Q: What does rev-vdW-DF2 give for the band of the bend of OH bonded to Mo and Si (one mode per cell) at the reacting site after the step Mo(CO)6 → Mo(CO)5* + CO on (101) surface of α-cristobalite SiO2 with 4.9 Q³ silanols/nm² (supercell cross-section 1.6 nm²) (remark: not checked against measurements; the product may have lower forms)?
A: The infrared intensity (per cell, field normal to the surface) is 42 km/mol.

Q: What does optB88-vdW//r²SCAN+rVV10 give for dicarbonyl(cyclopentadienyl)(ethyl)ruthenium adsorbed on amorphous Al2O3 film surface with an areal OH density of 7.2/nm² (simulation cell cross-section 1.11 nm²) (remark: not checked against measurements; includes a surface proton's move; one patch of a glass that a learned potential made; the slab has a lower form)?
A: The molecular adsorption energy (negative if bound) is -1.05 eV.

Q: What does PBEsol give for LiPdIn2 [Fm-3m, no. 225]?
A: The lattice constant a is 6.513 Å.

Task: estimate the r2SCAN result for BaTiO3 [P4mm] (tetragonal perovskite structure, in tension along [001], other stresses relaxed) (remark: in r2SCAN the structure is unstable, or nearly so, even before it's strained).
Answer: transverse strain (along [100], at 1% tensile strain) -0.2 %, transverse strain (along [100], at 2.5% tensile strain) -0.5 %, transverse strain (along [100], at 5% tensile strain) -1.0 %, transverse strain (along [100], at 7.5% tensile strain) -1.5 %, transverse strain (along [100], at 8.1% tensile strain) -1.6 % and transverse strain (along [100], at 8.8% tensile strain) -1.7 %

Task: estimate the DD-PBE0 on HSE06 geometries result for Sb on Si's site next to interstitial N in diamond cubic Si [Fd-3m] (charge +1, spin 1/2, about Cs symmetry, nucleus: Si with 4 Si at 2.34 to 2.36 Å, 5.7 Å from the atom with the most spin, mean of 2 alike) (remark: sensitive to the k-mesh).
Answer: net spin on the atom (in its Voronoi cell) 0.012 electrons

Task: estimate the r²SCAN ΔSCF result for a Zn atom (neighbours O at 1.94, 1.98, 1.99 and 2.44 Å; H at 1.78 Å; nearest metal Ga at 2.92 Å; 1.78 Å from the defect) at an O vacancy holding two H (charge 0; as two H on metals; the missing O was bonded to 2 In and 1 Zn; nearest metals In at 2.1 Å, In at 2.5 Å, Zn at 2.5 Å, Zn at 2.6 Å and Zn at 3.7 Å) in a-InGaZnO4 at a low density of 4.75 g/cm³ (remark: not checked against measurements; a learned potential made the glass).
Answer: core-level Zn 2p binding-energy shift (relative to its element's mean in the defect-free film) 0.40 eV

Task: estimate the RPBE//rev-vdW-DF2 result for TiF adsorbed on the N/Ti termination of TiN(100) (remark: the same calculation in rev-vdW-DF2 missed its lab check).
Answer: formation energy (against Ti(s), HF(g) and H2(g)) -0.28 eV

Q: What does RPBE give for the (103)[010] symmetric tilt grain boundary in β-Sn (remark: not checked against measurements; the cut leaves faces that lie above the crystal's plain ones; may depend on the cell's size)?
A: The work of separation is 0.41 J/m².